Computed values

## Cl_O defect in amorphous InGaZnO4
HSE06 results
remark: a learned potential made the glass; not checked against measurements; some of its traps are shallow in r2SCAN, and may ionise in a larger cell
standard deviation over sites of the transition level (+1/-1): 0.41 eV